Crystal, Space group, Functional, Bulk elastic modulus [GPa]
Ca2Co2Ge2C, C2/m, PBEsol, 88
GaB4N3P2, Imm2, PBEsol, 206
NbMo3, Fm-3m, PET-OMat-S (machine-learned potential), 230
KAlS2, I-42d, PET-OMAD-S+D3(BJ) (machine-learned potential), 37
TiGaTa2C4, P2/m, PBEsol, 274
Pd5GaSe, P4/mmm, PET-MAD-S 1.6 (machine-learned potential), 129
MoAs, P-6m2, PET-OMAD-S (machine-learned potential), 186
CsK3AuCl3, Pm-3m, MACE-MPA-0 (machine-learned potential), 17